First-principles data

According to Boltzmann equation in r2SCAN, with Ga's mass set to 27, Y4Ga4O11 (P1) (temperature: 300, grain: 20, mass of: Ga, mass: 27.0) has a direction-averaged κ_L (20 nm grains, 300 K, r²SCAN phonon BTE, one element's mass changed) of 1.97 W/(m K). At the Boltzmann equation in r2SCAN, with Hg's mass set to 24.3 level, MgHgSi2P4 (I-4) (temperature: 300, grain: 20, mass of: Hg, mass: 24.3) shows a direction-averaged κ_L (20 nm grains, 300 K, r²SCAN phonon BTE, one element's mass changed) of 3.85 W/(m K). According to Boltzmann equation in r2SCAN, with Hg's mass set to 69.7, HgGa4As4Se (Cm) (temperature: 300, grain: 20, mass of: Hg, mass: 69.7) has a direction-averaged κ_L (20 nm grains, 300 K, r²SCAN phonon BTE, one element's mass changed) of 2.07 W/(m K). At the Boltzmann equation in r2SCAN+rVV10, with Ag's mass set to 63.5 level, AgInSnSe4 (I-4) (temperature: 300, grain: 20, mass of: Ag, mass: 63.5) shows a direction-averaged κ_L (20 nm grains, 300 K, r²SCAN phonon BTE, one element's mass changed) of 0.73 W/(m K). According to Boltzmann equation in r2SCAN, with Be's mass set to 112, Ag2BeSnS4 (I-4) (temperature: 300, grain: 20, mass of: Be, mass: 112.0) has a direction-averaged κ_L (20 nm grains, 300 K, r²SCAN phonon BTE, one element's mass changed) of 0.65 W/(m K). At the Boltzmann equation in r2SCAN, with Ge's mass set to 28.1 level, Na2ZnGeO4 (Pc) (temperature: 300, grain: 20, mass of: Ge, mass: 28.1) shows a direction-averaged κ_L (20 nm grains, 300 K, r²SCAN phonon BTE, one element's mass changed) of 2.42 W/(m K). According to Boltzmann equation in r2SCAN, with Na's mass set to 85.5, NaNiIO6 (P312) (temperature: 300, grain: 20, mass of: Na, mass: 85.5) has a direction-averaged κ_L (20 nm grains, 300 K, r²SCAN phonon BTE, one element's mass changed) of 4.30 W/(m K). At the Boltzmann equation in r2SCAN, with Zn's mass set to 112.4 level, BeZnSi2P4 (I-4) (temperature: 300, grain: 20, mass of: Zn, mass: 112.4) shows a direction-averaged κ_L (20 nm grains, 300 K, r²SCAN phonon BTE, one element's mass changed) of 4.23 W/(m K). According to Boltzmann equation in r2SCAN, with S's mass set to 127.6, Be2TeS (I-42d) (temperature: 300, grain: 20, mass of: S, mass: 127.6) has a direction-averaged κ_L (20 nm grains, 300 K, r²SCAN phonon BTE, one element's mass changed) of 8.39 W/(m K). According to Boltzmann equation in r2SCAN, with Zn's mass set to 28.1, spinel ZnSc2O4 (temperature: 300, grain: 20, mass of: Zn, mass: 28.1) has a direction-averaged κ_L (20 nm grains, 300 K, r²SCAN phonon BTE, one element's mass changed) of 4.98 W/(m K). At the Boltzmann equation in r2SCAN+rVV10, with S's mass set to 79 level, Zn2TeS (R3m) (temperature: 300, grain: 20, mass of: S, mass: 79.0) shows a direction-averaged κ_L (20 nm grains, 300 K, r²SCAN phonon BTE, one element's mass changed) of 2.92 W/(m K). At the Boltzmann equation in r2SCAN, with S's mass set to 16 level, tetragonal ZrOS (P4/nmm) (temperature: 300, grain: 20, mass of: S, mass: 16.0) shows a direction-averaged κ_L (20 nm grains, 300 K, r²SCAN phonon BTE, one element's mass changed) of 6.95 W/(m K).